Calculated properties

Formula	System	Functional	Remark	Result
thermal ALD of HfSi on Si-terminated HfSi(210) (axes b < c < a) from HfCl4, then Si3H8	doses: 10 Pa for 2 s then 100 Pa for 10 s, with 5 s purges	a mean-field microkinetic model on rev-vdW-DF2 (worse than guessing on published processes)	this model missed its lab check; no growth of HfSi; that may be false, as this functional puts deposition too far uphill	net growth per cycle of hafnium at a deposition temperature of 400 °C 0.00 atoms/nm²; net growth per cycle of silicon at a deposition temperature of 400 °C 0.00 atoms/nm²
thermally activated (plasma-free) ALD of HfN on HfN(100) exposing both Hf and N, exposures in the order HfCl4, NH3, H2	doses: 10 Pa for 2 s then 100 Pa for 10 s then 100 Pa for 10 s, with 5 s purges	a mean-field microkinetic model on RPBE//rev-vdW-DF2 (worse than guessing on published processes)	this model missed its lab check; the model lacks some of a nitride's states, so a lack of growth may be false; no growth of HfN; that may be false, as this functional puts deposition too far uphill	net growth per cycle of hafnium at a deposition temperature of 100 °C 0.00 atoms/nm²; net growth per cycle of nitrogen at a deposition temperature of 100 °C 0.00 atoms/nm²; net growth per cycle of hafnium at a deposition temperature of 200 °C 0.00 atoms/nm²; net growth per cycle of nitrogen at a deposition temperature of 200 °C 0.00 atoms/nm²; net growth per cycle of hafnium at a deposition temperature of 300 °C 0.0071 atoms/nm²; net growth per cycle of nitrogen at a deposition temperature of 300 °C 0.0095 atoms/nm²